AlMe3 adsorbed on GaN(0001), with H on three in four of the top Ga atoms, coverage 0.95 per nm², intact by r²SCAN+rVV10 (remark: not checked against measurements; the slab has an unscreened polarization field; a bond of the surface opens) => adsorption energy referenced to ½ (AlMe3)2 -1.17 eV
InP(110) (clean surface), reaction P2(g) → P2* (adsorption of a growth species), 1.47 nm² cell by HSE06-D3(BJ)//r²SCAN+rVV10 (remark: not checked against measurements) => adsorption energy (negative if bound) -1.33 eV
surface-bound atomic oxygen on palladium (111), 1.7 O atoms/nm², most stable site by BEEF-vdW on rescaled rev-vdW-DF2 geometries (remark: the same calculation in rev-vdW-DF2 missed its lab check on pure metals) => O adsorption energy E_ads referenced to gas-phase H2O minus H2 (negative values are exothermic) 1.15 eV
one H2 molecule on free-standing graphene with a single C vacancy by HSE06-D3(BJ) on r²SCAN+rVV10 geometries (remark: r2SCAN+rVV10 missed its lab check on the few such cases measured; the molecule can also react with the sheet) => adsorption energy E_ads in the physisorbed state (negative when bound) -0.061 eV
BH3 adsorbed on bare Co(0001), coverage 1.19 per nm², intact by r²SCAN+rVV10 (remark: this method missed its lab check) => ΔE_ads relative to ½ B2H6(g) -1.34 eV
adsorption of AlCl3 on bare hexagonal La2O3(0001), coverage 0.83 per nm², intact by HSE06-D3//r²SCAN+rVV10 (remark: not checked against measurements) => ΔE_ads relative to ½ Al2Cl6(g) -3.23 eV
surface-bound atomic hydrogen on tungsten (110), 1.8 H atoms/nm², most stable site by r²SCAN+rVV10 on rescaled rev-vdW-DF2 geometries (remark: the same calculation in rev-vdW-DF2 missed its lab check on pure metals) => H binding energy on the surface relative to half a gas-phase H2 molecule (negative if exothermic) -0.84 eV
AlCl3 adsorbed on Si(100)-(2×1), with one Cl on each dimer atom, coverage 0.85 per nm², intact by HSE06-D3//r²SCAN+rVV10 (remark: not checked against measurements) => ΔE_ads relative to ½ Al2Cl6(g) 0.15 eV
AlMe2Cl adsorbed on α-cristobalite SiO2(101) with 4.9 F per nm², coverage 0.61 per nm², intact by HSE06-D3//r²SCAN+rVV10 (remark: not checked against measurements) => adsorption energy with respect to 1/2 (AlMe2Cl)2(g) 0.06 eV
AlCl3 adsorbed on the Ir(111)(2×2)-O surface with O in fcc hollows at 1/4 ML, coverage 0.98 per nm², intact by r²SCAN+rVV10 (remark: not checked against measurements) => ΔE_ads relative to ½ Al2Cl6(g) -1.61 eV
BH3 on an amorphous HfO2 film surface with [OH] = 6.7 nm⁻², coverage 0.84 per nm², intact by rev-vdW-DF2//r²SCAN+rVV10 (remark: not checked against measurements; one small patch, and a learned potential made the glass) => ΔE_ads relative to ½ B2H6(g) -0.74 eV
AlMe2Cl adsorbed on AlN(10-10), with one NH2 on each top Al and one H on each top N, coverage 1.08 per nm², intact by rev-vdW-DF2//r²SCAN+rVV10 (remark: not checked against measurements) => adsorption energy with respect to 1/2 (AlMe2Cl)2(g) -0.94 eV